Computed values

With GGA-PBEsol, we obtain for the (001) surface of Cs2HgF4 in I4/mmm (7.1 Å film) a surface energy of 0.14 J/m2.
Calculations on a neutral Pd(Y) center in Pd2YLa in P4/mmm (32-atom supercell) with r2SCAN+rVV10 yield a DOS near EF (about ±0.4 eV) of 0.638 states/eV per atom.